{"formula": "Y(NO₃)₃ (yttrium nitrate)", "sg": "No. 14", "case": "(100)-oriented surface, O termination above O and N", "xc": "r2SCAN+rVV10", "cleavage energy [meV/Å²]": 15.5, "tensile surface stress averaged over directions [N/m]": 0.0}
{"formula": "CsGdS₂ (cesium gadolinium sulfide)", "sg": "No. 166", "case": "(101̄1)-oriented surface, half a layer of Cs termination above S, from the bulk band edges", "xc": "r2SCAN+rVV10", "electron affinity [eV]": 1.81}
{"formula": "Ta-Mn-Ru-Rh compound TaMnRuRh", "sg": "No. 216", "case": "(100)-oriented surface, RuRh termination above TaMn", "xc": "r²SCAN", "work function [eV]": 4.20}
{"formula": "LiNb₆Cl₁₉ (lithium niobium chloride)", "sg": "No. 51", "case": "Cl monovacancy, crystallographic site 2f, (x, y, z) = (0.25, 0.5, 0.58)", "xc": "r2SCAN+rVV10 with HSE06 band edges", "remark": "further charges may be stable", "transition level above valence band (+1/0) [eV]": 0.95, "transition level below conduction band (+1/0) [eV]": 0.73}
{"formula": "wurtzite aluminum nitride", "sg": "No. 186", "case": "N interstitial complexed with S substituting for N", "xc": "HSE06", "remark": "the host may rearrange around S_N–N_i(+2)", "binding energy (positive if they attract) (S_N(+1) + N_i(+1) → S_N–N_i(+2)) [eV]": -1.29}
{"formula": "scheelite-type barium molybdate", "sg": "No. 88", "case": "Y substituting for Ba", "xc": "r2SCAN with HSE06 band edges", "remark": "further charges may be stable", "unpaired electrons (charge +1)": 0.00, "unpaired electrons (charge 0)": 1}
{"formula": "thortveitite (scandium disilicate)", "case": "O monovacancy, Wyckoff 2c, x = 0, y = 0, z = 0.5, in the chemical potential limit that most favors the defect", "xc": "r2SCAN with HSE06 band edges", "remark": "further charges may be stable", "formation energy with Fermi level in mid gap [eV]": -0.30}
{"formula": "Sr₂SnS₄ (strontium tin sulfide)", "sg": "No. 40", "case": "Sr monovacancy, site 4b, x/a = 0.25, y/b = 0.19, z/c = 0.46", "xc": "HSE06", "transition level above valence band (0/-2) [eV]": 1.29, "transition level below conduction band (0/-2) [eV]": 2.32}